With PET-OMat-S (machine-learned potential), we obtain for Ag3Ge (P63/mmc) an E_form of 0.1 eV atom⁻¹.
Calculations on ScNi2Ga7 (I4/mmm) with AM05 (remark: doubtful: it includes the strain energy of another functional's geometry) yield an E_form of -0.5 eV atom⁻¹.
With RPA@r²SCAN, we obtain for InTlF6 (R-3) (remark: doubtful: it includes the strain energy of another functional's geometry) an E_form of -2.3 eV atom⁻¹.
With r²SCAN, we obtain for Cs2HgSe2 (C2/m) an E_form of -1.0 eV atom⁻¹.
Calculations on Zn2SnPbAs2Sb2 (Ama2) with GGA-PBEsol yield an E_form of 0.0 eV atom⁻¹.
Calculations on Ag3Cl5 (C2/m) with r²SCAN yield an E_form of -0.6 eV atom⁻¹.
Calculations on WMnFeGa (P-43m) with MACE-MPA-0 (machine-learned potential) yield an E_form of -0.1 eV atom⁻¹.
Calculations on C16H20Te2 (P-1) with LDA (remark: doubtful: it includes the strain energy of another functional's geometry) yield an E_form of 0.0 eV atom⁻¹.
Calculations on CoPtZnO4 (Imma) with GGA-PBEsol yield an E_form of -0.9 eV atom⁻¹.
Calculations on Al5As4Bi (I-4) with GGA-PBEsol yield an E_form of -0.3 eV atom⁻¹.
With PET-OMAD-S (machine-learned potential), we obtain for GaAl4BP6 (P3m1) an E_form of -0.4 eV atom⁻¹.
Calculations on Pb7S6Te (R-3m) with MS-PBEl (remark: doubtful: it includes the strain energy of another functional's geometry) yield an E_form of -0.4 eV atom⁻¹.
Calculations on Cu2WS5 (C2/m) with GGA-PBEsol yield an E_form of -0.2 eV atom⁻¹.
With PET-OMAD-S (machine-learned potential), we obtain for MoSn3S2Se6 (P3m1) (remark: doubtful: it includes the strain energy of another functional's geometry) an E_form of -0.3 eV atom⁻¹.
With LDA, we obtain for MgGa2 (I4/mmm) an E_form of 0.0 eV atom⁻¹. In experiments on MgGa2 (phase not stated), the formation enthalpy is -34.2 kJ/mol (referred to solid Mg and solid Ga).
With GGA-PBEsol, we obtain for SnSi7 (R-3m) an E_form of 0.1 eV atom⁻¹.